First-principles data

According to ωB97X-D3(BJ), the product complex of the gas-phase abstraction AlH(CH3)2 + NH2 → AlH(CH2)(CH3) + NH3 (doublet) has an entropy relative to the separated reactants at 298 K and 1 bar of -136.0 J/(mol K), an additional inter-reactant Al–N bond distance of 2.08 Å, a Mayer bond order of the additional Al–N bond between the two reactants of 0.47, a net Hirshfeld charge on the first reactant moiety of -0.15 e and a fragment spin population of reactant 1 of 0.98.
According to ωB97X-D3(BJ), the pre-reactive complex for gas-phase ligand exchange between RhCl(PF3)2 and Si2H6 to form RhH(PF3)2 and SiH3SiH2Cl (S = 0) has an entropy relative to the separated reactants at 298 K and 1 bar of -165.3 J/(mol K), a length of the shorter additional bond between the reactants (Rh-Si) of 2.53 Å, a MBO(Rh–Si) for the shorter additional inter-reactant bond of 0.41, a length of the longer additional bond between the reactants (Rh-Si) of 3.07 Å, a Rh-Si Mayer bond index for the longer of the additional bonds between the reactant fragments of 0.13 and a net Hirshfeld charge on the first reactant moiety of -0.02 e.
According to ωB97X-D3(BJ), the reactant complex of the gas-phase reaction HfCpCl3 + C6H5OH → Hf(OC6H5)Cl3 + CpH (singlet; second reactant: a molecular model of a phenolic hydroxyl; surface modeled: an oxidised carbon mask, or a resist) has an entropy relative to the separated reactants at 298 K and 1 bar of -190.6 J/(mol K) and a net Hirshfeld charge on the first reactant moiety of -0.17 e.
At the ωB97X-D3(BJ) level, the prereaction complex for the ligand exchange WF$_6$(g) + AlH$_3$(g) → WHF$_5$(g) + AlH$_2$F(g) (in the singlet electronic state) shows an entropy relative to the separated reactants at 298 K and 1 bar of -98.5 J/(mol K) and a net Hirshfeld charge on the first reactant moiety of 0.22 e.
At the ωB97X-D3(BJ) level, the product complex of the gas-phase protolysis RhCp(CO)2 + HI → RhI(CO)2 + CpH (singlet) shows an entropy relative to the separated reactants at 298 K and 1 bar of -141.6 J/(mol K) and a net Hirshfeld charge on the first reactant moiety of 0.23 e.
According to ωB97X-D3(BJ), the reactant complex of the gas-phase ligand exchange WO2Cl2 + AlI3 → WO2ClI + AlClI2 (singlet) has an entropy relative to the separated reactants at 298 K and 1 bar of -173.6 J/(mol K), an additional inter-reactant O–Al bond distance of 1.79 Å, a Mayer bond order of the additional O–Al bond between the two reactants of 0.80 and a net Hirshfeld charge on the first reactant moiety of -0.05 e.
According to ωB97X-D3(BJ), the reactant complex for gas-phase abstraction from RuCl4 by atomic hydrogen to give RuCl3 and HCl (S = 1/2) (remark: a ground state's spin is unsure; spin-contaminated) has an entropy relative to the separated reactants at 298 K and 1 bar of -93.6 J/(mol K).
According to ωB97X-D3(BJ), the reactant complex for gas-phase abstraction from AlCl3 by SiCl3 to give AlCl2 and SiCl4 (S = 1/2) has an entropy relative to the separated reactants at 298 K and 1 bar of -151.8 J/(mol K), an additional inter-reactant Al–Cl bond distance of 2.42 Å, a Mayer bond order of the additional Al–Cl bond between the two reactants of 0.47, a net Hirshfeld charge on the first reactant moiety of -0.22 e and a fragment spin population of reactant 1 of 0.09.